Calculated properties

monoclinic NbVS5 (P21/m) was studied in r2SCAN+rVV10, where its g(EF) equals 0.27 per eV per atom.
monoclinic CaZn11Ge (C2/m) was studied in r2SCAN, where its g(EF) equals 0.24 per eV per atom.
Within r2SCAN, orthorhombic Ti6Pd5Au (Cmmm) is found to have a g(EF) of 0.79 per eV per atom.
monoclinic Pd4Pt3 (C2/m) was studied in r2SCAN, where its g(EF) equals 1.32 per eV per atom.
tetragonal AgCu2TiS4 (I-42m) was studied in r2SCAN, where its g(EF) equals 0.74 per eV per atom.
Within r2SCAN+rVV10, rhombohedral Rb4Ce3PaS8 (R-3m) is found to have a g(EF) of 0.50 per eV per atom.
monoclinic Y6Se5S (C2/m) was studied in r2SCAN, where its g(EF) equals 0.30 per eV per atom.
tetragonal Ag3AsSe4 (I-42m) was studied in r2SCAN+rVV10, where its g(EF) equals 0.003 per eV per atom.
Within r2SCAN+rVV10, cubic Pu3Sb (Pm-3m) is found to have a g(EF) of 3.00 per eV per atom.
Within r2SCAN, MgRh2In2 (P4/mbm) is found to have a g(EF) of 0.35 per eV per atom.
Within r2SCAN, orthorhombic Pd2Au2Sn (Imma) is found to have a g(EF) of 0.42 per eV per atom.
Within r2SCAN, orthorhombic La2Pd3Zn (Fmmm) is found to have a g(EF) of 0.66 per eV per atom.
Within r2SCAN, tetragonal BaMg2Ag2 (I4/mmm) is found to have a g(EF) of 0.50 per eV per atom.
orthorhombic MnNi4Pt5 (Pmmm) was studied in r2SCAN, where its g(EF) equals 0.91 per eV per atom.
ThAs2 (Pnma) was studied in r2SCAN, where its g(EF) equals 0.055 per eV per atom.
SmPdSn (Pnma) was studied in r2SCAN, where its g(EF) equals 0.54 per eV per atom.